Calculated properties

1. Fr2AgF6 in #225, V_Ag⁰, cell size N_atoms = 36: r2SCAN average nearest-neighbor outward relaxation at the defect site 0.662 Å, largest displacement of a host atom 0.662 Å
2. Ga8PAs7 in #42, P_As⁰ (site 1 of 3), cell size N_atoms = 32: r2SCAN average nearest-neighbor outward relaxation at the defect site -0.062 Å, largest displacement of a host atom 0.066 Å
3. CsGdS2 in #194, V_Gd⁰, cell size N_atoms = 32: PBEsol average nearest-neighbor outward relaxation at the defect site 0.208 Å, largest displacement of a host atom 0.216 Å
4. TaNbGe4 in C2/m, neutral Ta-on-Nb antisite, 48-atom cell: r2SCAN average nearest-neighbor outward relaxation at the defect site 0.001 Å, largest displacement of a host atom 0.005 Å